First-principles data

| compound | case | method | remark | log10 of the surface reaction rate constant relative to the adsorbed state, k in s⁻¹, T = 250 °C |
|---|---|---|---|---|
| amorphous SiO2 surface with an OH density of 4.1 nm⁻² | reaction O-[C4H12NSi]* + Hf(MeCp)2Me2 → O-Hf(MeCp)2Me* + [C4H12NSi]Me (Hf(MeCp)2Me2 = dimethylbis(methylcyclopentadienyl)hafnium) at a full inhibitor layer of bis(dimethylamino)dimethylsilane (bound by SiMe2(NMe2)2 + H* → SiC4H12N* + C2H7N; 2.1 per nm²), lateral cell area 1.45 nm², under 10 Pa of gas | transition-state theory on rev-vdW-DF2//r2SCAN+rVV10 | not checked against measurements; a higher saddle may lie on the way; from a constrained structure, not a true saddle; one patch of a glass that a learned potential made; the slab has a lower form; with estimated vibrations | -14.9 |
| bare Ru(0001) | reaction Hf(OtBu)4 → Hf(OtBu)3* + OtBu* (Hf(OtBu)4 = tetrakis(tert-butoxo)hafnium) at a full inhibitor layer of bis(dimethylamino)dimethylsilane (bound by SiMe2(NMe2)2 → SiC6H17N2* + ½ H2; 1.9 per nm²), less one molecule per cell,, 1.57 nm² cell, gas at 10 Pa | transition-state theory on rev-vdW-DF2//r2SCAN+rVV10 | not checked against measurements; with estimated vibrations | -16.0 |